Calculated properties

Pb₂MgSi₂O₇ (space group #113) / HSE06 (remark: doubtful: it includes the strain energy of another functional's geometry) / formation enthalpy: -2.4 eV per atom
NbPt (space group #166) / vdW-DF-cx (remark: doubtful) / ⟨vF⟩: 5.796 10⁵ m/s
YTiGe (space group #139) / r²SCAN / density of states N(E) averaged over approximately EF ± 0.2 eV: 0.440 states/eV per atom / spin polarization P close to the Fermi level: 40.95 % / largest single-site spin moment (m_max): 1.000 μB
RbKNaSb (space group #164) / TASK / hole eff. mass (directional harmonic avg.): 1.072 m₀
Eu2AuZn2Sb3 (space group P63/mmc), at 0.5 GPa / PBEsol / magnetization M: 1.7 μ_B/atom
ScAu₄Sn (space group #216) / r²SCAN-L / density of states N(E) averaged over approximately EF ± 0.2 eV: 0.555 states/eV per atom
TiMo₄Ge₃ (space group #139) / HSE06 (remark: without LO-TO splitting) / highest-frequency Γ mode without LO–TO splitting: 290 1/cm
C₁₂H₁₄N₂O₂Te₄ (space group #14) / HSE06+D3 / average distance from the Te site to the atoms in its nearest-neighbour shell: 2.045 Å
GeSSe (space group #24) / r²SCAN (remark: doubtful) / hole eff. mass (directional harmonic avg.): 1.312 m₀
NaCuBi₂O₂Se₂ (space group #115) / PBEsol / calculated lowest direct bandgap: 0.649 eV
vacancy-ordered double perovskite Rb₂PtCl₆, +1% (001) biaxial strain / evGW0@r²SCAN / calculated lowest direct bandgap: 4.832 eV
CdScPdNi (space group #216) / PET-OMat-S (machine-learned potential) / formation enthalpy: -0.5 eV per atom
ZrSi2 (space group Cmcm), at 20 GPa / r²SCAN / density of states N(E) averaged over approximately EF ± 0.2 eV: 0.165 states/eV per atom
YGe₃ (space group #63), +2% (100) biaxial strain / HSE06 / density of states N(E) averaged over approximately EF ± 0.2 eV: 0.300 states/eV per atom / E_strain: 7.063 meV per atom / average in-plane normal stress (+ tensile, − compressive): 2.698 GPa
Ti2Co2Pd2GaAl (space group P-4m2), on the lattice of Mn2Co2Pd2GaAl / PBEsol+DMFT / maximum PM-phase persistent d-shell moment: 0.568 μB / maximum short-time (τ = 0) d-shell moment: 1.583 μB / mass enhancement m*/m: 1.702
Ga₄B₃As₇ (space group #160), +2% biaxial strain in (0001), no Poisson relaxation / HSE06 / average nearest-neighbor distance: 2.233 Å / minimum first-shell distance around As: 2.074 Å / maximum first-shell bond length around arsenic: 2.464 Å